[r2SCAN+rVV10//rev-vdW-DF2] cyclo[C(CH₃)CCCHCH(O)]_ad + O_ad → cyclo[C(CH₂)CCCHCH(O)]_ad + OH_ad on the (100) surface of Ir (remark: not checked against measurements): ΔE of reaction with adsorbates at infinite separation = -0.14 eV
[optB88-vdW//rev-vdW-DF2] dissociation of adsorbed CH₃OH into adsorbed CH₃O and H on CH₂CHCHCH₂-precovered Mo(110) (1.8 CH₂CHCHCH₂ per nm²), simulation cell of 1.12 nm² in the surface plane (remark: not checked against measurements; the layer has a lower arrangement that the search missed): ΔE of reaction with adsorbates at infinite separation = -1.68 eV
[rev-vdW-DF2] surface step AlH(CH₃)* → AlH* + CH₃* on aluminum/copper-terminated η2-CuAl(001), cell axes b < c < a (remark: this method puts whole depositions too far uphill): ΔE of reaction with adsorbates at infinite separation = 0.01 eV
[r2SCAN+rVV10//rev-vdW-DF2] process *cyclo-C5H5 → *CHCHCHCHCH on the Pt(111) facet (remark: not checked against measurements): ΔE of reaction with adsorbates at infinite separation = 0.25 eV
[r2SCAN+rVV10//rev-vdW-DF2] reaction Si₂H₆* + F* → SiH₃SiH₂* + HF* on the Si/Ti-terminated Ti₅Si₃(0001) surface (remark: not checked against measurements; run without spin, with rev-vdW-DF2's change with spin added; the program warned about an electronic state): ΔE of reaction with adsorbates at infinite separation = 2.09 eV
[rev-vdW-DF2//r2SCAN+rVV10] RuAl(110) with 4.0 F per square nanometre adsorbed on its terrace, etch step *RuF4 + *F → RuF5(g) (the Ru is an adatom, and takes F from the terrace), lateral cell area of 1.00 nm² (remark: not checked against measurements; its electronic state is in doubt; r2SCAN+rVV10's magnetism here may be an artefact; the open-shell product is less sure): reaction energy including product desorption = 6.83 eV, desorption energy of the gaseous product from its lowest adsorbed form found = 5.37 eV
[optB88-vdW//rev-vdW-DF2] Rh(cod)* ⟶ Rh* + cod* over rhodium(100), cod: 1,5-cyclooctadiene (remark: this method puts whole depositions too far uphill): ΔE of reaction with adsorbates at infinite separation = 0.44 eV
[r2SCAN+rVV10//rev-vdW-DF2] dissociation of adsorbed Al(CH₃CH(CH₂)CH₃)Cl into adsorbed AlCl and adsorbed CH₃CH(CH₂)CH₃ on Al-terminated D023-ZrAl₃(110) (remark: this method puts whole depositions too far uphill): ΔE of reaction with adsorbates at infinite separation = 0.39 eV